Relaxed structures from a DFT study of the gas-phase oxidative addition Rh(hfac)(CO)2 + CH4 → RhH(hfac)(CH3)(CO)2; hfac: hexafluoroacetylacetonate

They can include metastable forms and fragments. Learned potentials proposed many of the starting structures.

A free molecule (8 C, 6 F, 5 H, 4 O and 1 Rh atoms, singlet), relaxed in ωB97X-D3(BJ):
24
pbc="F F F"
Rh -0.246 0.399 -1.726
C -0.253 2.256 -0.836
H -1.018 2.24 -0.043
H -0.446 3.105 -1.506
H 0.745 2.379 -0.393
C -0.051 -1.451 -2.621
O 0.1 -2.432 -3.156
C -1.646 1.037 -2.761
O -2.489 1.467 -3.388
H 0.651 1.044 -2.784
O -1.461 -0.384 -0.096
C -0.997 -0.683 1.022
C 0.346 -0.703 1.448
H 0.557 -0.992 2.474
C 1.423 -0.394 0.614
O 1.435 -0.032 -0.592
C 2.854 -0.5 1.194
F 3.472 0.688 1.11
F 3.568 -1.395 0.493
F 2.87 -0.881 2.482
C -2.092 -1.096 2.039
F -1.6 -1.372 3.257
F -2.734 -2.19 1.597
F -2.99 -0.109 2.173
